Simulation summary

Calculations on a neutral tungsten vacancy defect in WNbSe3Te [#156] (24-atom cell, from the pure elements) with optB88-vdW yield a defect formation energy of 2.63 eV.
With DFT (PBEsol), we obtain for a neutral silicon vacancy defect (site 1 of 2) in GeSiO4 [#47] (36-atom cell, from the pure elements) a defect formation energy of 14.27 eV.
Calculations on a neutral gallium vacancy defect in ZnGa2S2Se2 [#35] (28-atom cell, from the pure elements) with DFT (PBEsol) (remark: doubtful: it includes the strain energy of another functional's geometry) yield a defect formation energy of 3.54 eV.
With DFT (PBEsol), we obtain for a neutral copper vacancy defect in CuZn [#166] (32-atom cell, Cu-rich) a defect formation energy of 1.01 eV.
With PET-OMat-S (machine-learned potential), we obtain for a neutral boron vacancy defect in AlB2-type MnB2 (24-atom cell, Mn-rich) a defect formation energy of -0.03 eV.
Calculations on a neutral scandium vacancy defect in ScInN2 [#166] (28-atom cell, from the pure elements) with DFT (PBEsol) yield a defect formation energy of 9.02 eV.
With r2SCAN meta-GGA, we obtain for neutral antisite palladium on the platinum sublattice in L11 PtPd (32-atom cell, Pd-rich) (remark: doubtful: it includes the strain energy of another functional's geometry) a defect formation energy of 0.00 eV.
Calculations on neutral nitrogen in an interstitial position in B20 PtAl (32-atom cell, from the pure elements) with r2SCAN meta-GGA (remark: doubtful: it includes the strain energy of another functional's geometry) yield a defect formation energy of 2.44 eV.
With r2SCAN meta-GGA, we obtain for a neutral fluorine vacancy defect in cubic perovskite LiBaF3 (40-atom cell, from the pure elements) a defect formation energy of 7.04 eV.
With DFT-LDA, we obtain for a neutral zinc self-interstitial in 4H-ZnS (32-atom cell, Zn-rich) (remark: doubtful: it includes the strain energy of another functional's geometry) a defect formation energy of 3.20 eV.
With r2SCAN+D4, we obtain for a neutral In-on-Al antisite (next to 2 As, 2 P and 2 Sb) in Al3InPAs2Sb [Amm2] (32-atom cell, from the pure elements) (remark: doubtful: it includes the strain energy of another functional's geometry) a defect formation energy of 0.58 eV.
With SevenNet-0+D3(BJ) (machine-learned potential), we obtain for a neutral nitrogen vacancy defect (site 2 of 2) in Si4N4SeO [#8] (30-atom cell, from the pure elements) a defect formation energy of 4.13 eV.